Formula & Case & Functional & Remark & Result \\
\hline
bare W(110) & surface W atom (bonded to 10 W, and to Cl and Ti of the adsorbate; level with the adsorbate-free surface's top heavy atom; one of 4 alike) beside intact adsorbed TiCl4, coverage 0.88 per nm² & r2SCAN ΔSCF on r2SCAN+rVV10 geometries & its lab check passed, but had no case like this; at best metastable, as a reacted form is lower & W 4f7/2 core-level binding energy relative to EF (calibrated against one experimental peak) 31.20 eV; binding energy offset of the tungsten 4f7/2 photoemission peak from the substrate's own peak -0.19 eV; initial-state contribution to the W 4f7/2 core-level shift relative to the substrate peak -0.08 eV; W 4f7/2 XPS shift due to final-state effects, measured from the substrate's own peak -0.11 eV \\
O interstitial near the amorphous HfO2/monolayer MoS2 interface & 0.1 Å into the monolayer MoS2 from interface 1, bonded to 1 S at charge 0, bonded to 1 H + 1 Hf at charge -2, Fermi level at the VBM of monolayer MoS2, against O2 molecules & HSE06+D3(BJ) & one site in one model; not checked against measurements & defect formation energy E_f for q = 0 -0.83 eV; defect formation energy E_f for q = -1 1.20 eV \\
Hf0.5Zr0.5O2:(Sc,V) in the polar Pca2₁ phase, on 9.38% and 9.38% of cation sites respectively & fully relaxed Hf13Zr13Sc3V3O64 supercell, one special quasi-random structure & HSE & not checked against measurements; uncertain, as one strain is very soft & Hill bulk modulus, BH 172 GPa; Hill average of the shear modulus, μH 71 GPa \\
initially bare Si(111), with adatoms and rest atoms (2×2), after adsorbing 1.3 F per nm² & 1.53 nm² cell & rev-vdW-DF2//r2SCAN+rVV10 & r2SCAN+rVV10 missed its lab check on level shifts & modification-induced vacuum level shift, measured against the potential deep inside the slab 0.24 eV \\